Calculated properties

MgSc3Ni2 in P4/mmm, substitutional calcium impurity at the magnesium site (Ca_Mg), 25% Ca doping | DFT (LDA) | density of states within about 0.4 eV of the Fermi level: 0.883 states/eV per atom
Yb2PdIr3 in R-3m | hybrid DFT (HSE06) | density of states within about 0.4 eV of the Fermi level: 0.393 states/eV per atom
Ta4AlGe in P4/mcc, Nb substituting for Ta, 1 in 16 | HISS | density of states within about 0.4 eV of the Fermi level: 0.408 states/eV per atom
La2Pd2Bi in P4/mbm | DFT (LDA) | density of states within about 0.4 eV of the Fermi level: 0.630 states/eV per atom